Computed values

AgTeF6 (Fm-3m) (+2.4% biaxial strain in the (111) plane, other dimensions held) was studied in MS-B86bl, where its density of states within about 0.2 eV of the Fermi level equals 0.213 states/eV per atom, its energy relative to the unstrained cell equals 2.670 meV/atom and its mean in-plane stress, positive in tension equals 1.237 GPa.
Within r2SCAN, ZrAl2Si (I4/mmm, tetragonal) is found to have a density of states within about 0.2 eV of the Fermi level of 0.391 states/eV per atom, a mean Fermi velocity of 5.488 10⁵ m/s, a Drude plasma energy (mean over directions) of 4.862 eV, a Drude plasma energy (in the basal plane) of 4.488 eV, a Drude plasma energy (along c) of 5.533 eV and a resistivity times mean free path, ρλ (mean over directions) of 13.06 10⁻¹⁶ Ω m².
LiAgAl2 (P4/mmm) (on the lattice of PdAgAl2) was studied in HSE06, where its density of states within about 0.2 eV of the Fermi level equals 0.263 states/eV per atom and its mean Fermi velocity equals 9.429 10⁵ m/s.
V2O3 (vanadium trioxide) (Immm, orthorhombic) was studied in optB86b-vdW+U, where its density of states within about 0.2 eV of the Fermi level equals 0.462 states/eV per atom.
TaZrCrMo3 (R3m, rhombohedral) was studied in HSE06 (remark: doubtful: the average over energy may be far from the value at the Fermi level itself, and can even change the other way), where its density of states within about 0.2 eV of the Fermi level equals 0.421 states/eV per atom.
Cu2VTeS3 (Cm, monoclinic) (-0.75% equibiaxial strain in (001)) was studied in mBEEF, where its density of states within about 0.2 eV of the Fermi level equals 0.557 states/eV per atom.
Cu5AuIn2 (I4/mmm) was studied in HSE06, where its density of states within about 0.2 eV of the Fermi level equals 0.245 states/eV per atom.
Within LDA, Zr3VC2N2 (P-6m2, hexagonal) is found to have a density of states within about 0.2 eV of the Fermi level of 0.369 states/eV per atom.